DFT results

Compound & Space group & Theory & Result \\
\hline
SrTiN2 & P4/nmm & r²SCAN & calculated density 4.65 g/cm3; decomposition energy (negative if stable) -131 meV per atom \\
1T-HfS2 & P-3m1 & r2SCAN+rVV10 & energy required to release solid S 1.91 eV/atom; relative mass loss Δm/m0 for the first S removal step 6.6 % \\